DFT results

Within DD-PBE0 on HSE06 geometries, the point defect Tc_Si in elemental silicon (Si) (charge 0, spin 1/2, about D2d symmetry, nucleus: Tc with 4 Si at 2.37 Å, part of the defect and with the most spin) (remark: not checked against measurements) is found to have a quadrupole coupling eQVzz/h of ⁹⁹Tc of -31.3 MHz.